Calculated properties

At the GGA-PBEsol level, a (001) superlattice of anatase TiO2 and SiO2 (5 and 1 cation planes in turn, stress-free, space group I-4m2, the ideal anatase cell's axes a ≤ b) (remark: the same calculation in r2SCAN+rVV10 missed its lab check; functionals give different space groups) shows a soft-mode frequency along a of 257 cm-1, a soft-mode frequency along b of 257 cm-1, a soft-mode frequency along c of 387 cm-1, a soft-mode share of the ionic permittivity along a of 0.41, a soft-mode share of the ionic permittivity along b of 0.41 and a soft-mode share of the ionic permittivity along c of 0.91.
At the r2SCAN+rVV10 level, SrZrO3 (perovskite, 8 f.u.) with Bi-for-Sr substitution (×2) and Sr vacancy (×1) (lowest-energy configuration found, zero stress, space group Pm, pseudocubic axes with a ≤ b ≤ c) (remark: this method missed its lab check; the cell is polar, so this may be a frozen ferroelectric's response) shows a soft-mode frequency along a of 67 cm-1, a soft-mode frequency along b of 221 cm-1, a soft-mode frequency along c of 60 cm-1, a soft-mode share of the ionic permittivity along a of 0.12, a soft-mode share of the ionic permittivity along b of 0.19 and a soft-mode share of the ionic permittivity along c of 0.12.